DFT-PBEsol run on Au3Ag4Ni2In3 (space group P3m1) finished: calculated energy gap = 0.00 eV
rVV10 run on FeN3O3Br (space group P63mc), at 3 GPa finished: calculated energy gap = 1.00 eV
HSE06+D3(BJ) run on C12H24N2Te2 (space group P-1) finished: calculated energy gap = 1.67 eV
DFT-r2SCAN run on NaAs3O4I2 (space group Amm2) finished: calculated energy gap = 0.49 eV